Q: What does r2SCAN+rVV10 give for a full inhibitor layer of butyltrihydroxysilane (bound by Si(nBu)(OH)3 + OH* → SiC4H11O3* + H2O) on amorphous HfO2 with 6.7 OH per nm² (1.19 nm² cell, 4.2 molecules per nm²) (remark: one patch of a glass that a learned potential made; sensitive to the site; some protons have moved)?
A: The average oxygen–hafnium distance for the bonds that attach the adsorbate to the surface is 2.17 angstrom, the average silicon–hafnium distance for the bonds that attach the adsorbate to the surface is 2.92 angstrom, the mean net Bader charge of the largest adsorbed fragment per molecule is -0.85 e and the Δμz of the cell relative to the uninhibited surface, with z along the outward normal and positive meaning positive end outward is -0.18 e Å.